DFT results

Crystal & Space group & System & Functional & Remark & Result \\
\hline
Ti3NbC2N2 & R3m & (11-20) surface, 6.1 Å film & r2SCAN meta-GGA & - & γ$_{surf}$ 3.2 J/m^2 \\
Zr8C3N5 & Cm & - & r2SCAN meta-GGA & - & electronic DOS in a window of about ±0.4 eV centered on the Fermi energy 0.250 states/eV per atom \\
Pt$_{4}$Ag(10$\bar{1}$1) surface & R$\bar{3}$m, rhombohedral & 9.5 Å film & r2SCAN+SOC & - & electronic DOS in a window of about ±0.2 eV centered on the Fermi energy 1.212 states/eV per atom \\
Ta2NbMoB4 & Amm2 & neutral H interstitial, 24-atom cell & r2SCAN meta-GGA & - & electronic DOS in a window of about ±0.4 eV centered on the Fermi energy 0.306 states/eV per atom \\
Ba$_{4}$Sb$_{3}$ & I$\bar{4}$3d, cubic & neutral Ba-site vacancy, 28-atom cell, Ba-rich & rSCAN & doubtful: it includes the strain energy of another functional's geometry & defect formation energy 3.9 eV \\
α-Li$_{2}$IrO$_{3}$ & - & Hf-for-Ir substitution, 1 in 6 & HSE06 hybrid DFT & doubtful: it includes the strain energy of another functional's geometry & energy of substitution -8.0 eV \\
BaCdOPo & P63mc & - & DFT (PBEsol) & - & K$_{0}$ 40 GPa \\
Mg2IrSi2 & P4/mbm & neutral Si vacancy, 40-atom cell & DFT-LDA & - & electronic DOS in a window of about ±0.4 eV centered on the Fermi energy 0.245 states/eV per atom \\
MgY$_{2}$Au(110) surface & P4/mmm, tetragonal & 5.2 Å film & HISS+SOC & - & electronic DOS in a window of about ±0.2 eV centered on the Fermi energy 0.946 states/eV per atom \\
Cu6InO8 & Fm-3m & C substituting for O, 3.12% C & HSE06 hybrid DFT & doubtful: the k-mesh, or the interpolation on it, may be too coarse & electronic DOS in a window of about ±0.4 eV centered on the Fermi energy 0.293 states/eV per atom \\
PdAgZn2 & P4/mmm & Au substituting for Pd, 1 in 8 & r2SCAN meta-GGA & doubtful: it includes the strain energy of another functional's geometry & energy of substitution 0.8 eV \\
TaW$_{3}$(100) surface & Immm, orthorhombic & 9.5 Å film & MACE-MPA-0 (machine-learned potential) & - & γ$_{surf}$ 3.8 J/m^2 \\
V$_{4}$Rh$_{4}$Co & I4/mmm, tetragonal & - & MACE-MPA-0 (machine-learned potential) & - & K$_{0}$ 197 GPa \\
Y$_{4}$P$_{3}$Se & I4/mmm, tetragonal & neutral P self-interstitial, 32-atom cell, from the pure elements & r2SCAN+SOC & - & defect formation energy 3.4 eV \\
Sr$_{2}$IrAuIn$_{4}$ & Amm2, orthorhombic & neutral Au-on-Ir antisite, 32-atom cell & DFT (PBEsol) & - & electronic DOS in a window of about ±0.4 eV centered on the Fermi energy 0.457 states/eV per atom \\
CaMg$_{8}$Al$_{4}$ & C2/m, monoclinic & neutral Al-on-Mg antisite (14-fold site), 26-atom cell & DFT (PBEsol) & - & electronic DOS in a window of about ±0.4 eV centered on the Fermi energy 0.406 states/eV per atom \\
Cs2CoS2F & P-3m1 & Ba substituting for Cs, 1 in 8 & r2SCAN meta-GGA & doubtful: the run may have ended in a false, metastable or unconverged electronic or spin state & theoretical largest spacing between adjacent energy levels near the Fermi level 0.603 eV; theoretical energy gap between occupied and unoccupied states 0.000 eV \\
NaICl$_{2}$ & R$\bar{3}$m, rhombohedral & neutral I-on-Na antisite, 28-atom cell & r2SCAN meta-GGA & - & total magnetic moment per cell 1.999 μB; maximum local spin moment 0.808 μB \\
NiCu$_{5}$Al$_{4}$ & P3m1, trigonal & - & DFT-LDA & - & electronic DOS in a window of about ±0.4 eV centered on the Fermi energy 0.495 states/eV per atom \\
SmTlS$_{2}$ & R$\bar{3}$m, rhombohedral & - & HSE06 hybrid DFT & - & total magnetic moment per atom 1.3 Bohr magnetons per atom \\
InAl$_{3}$Sb$_{4}$(010) surface & Cm, monoclinic & 6.6 Å film & DFT-LDA & doubtful: it includes the strain energy of another functional's geometry & γ$_{surf}$ 0.7 J/m^2 \\
Ir$_{8}$Ni(110) surface & I4/mmm, tetragonal & 11.4 Å film & DFT-LDA & - & theoretical bandgap 0.0 eV \\
Zr$_{6}$GeBi$_{2}$ & P$\bar{6}$2m, hexagonal & - & DFT (PBEsol) & - & K$_{0}$ 116 GPa \\
MgHfRh4Zn2 & P4/mmm & - & r2SCAN meta-GGA & - & electronic DOS in a window of about ±0.4 eV centered on the Fermi energy 0.365 states/eV per atom \\